Computed values

formula; space group; case; theory; result
β-niobium oxynitride; -; point defect Tb(Nb), in equilibrium with the phases into which the crystal would decompose; r2SCAN with HSE06 band edges; ΔE_f(q = -2) with the Fermi energy at the VBM 7.91 eV
AgPdTeO6; P-31c; -; HSE; "maximum absolute local magnetic moment on Ag (atomic-sphere integration) 0.58 μ_B; maximum absolute local magnetic moment on O (atomic-sphere integration) 0.12 μ_B"
Rb2TiTeO6; R3; -; r²SCAN; "square root of the c-axis mean-square displacement (MSD) of Rb at 298 K 0.111 Å; u_rms,⊥c(Rb, 298 K) 0.116 Å; square root of the c-axis mean-square displacement (MSD) of Ti at 298 K 0.100 Å; u_rms,⊥c(Ti, 298 K) 0.070 Å; square root of the c-axis mean-square displacement (MSD) of Te at 298 K 0.085 Å; u_rms,⊥c(Te, 298 K) 0.066 Å"
BaV6O11; P63/mmc; -; r2SCAN0; ΔE_f -3.08 eV per atom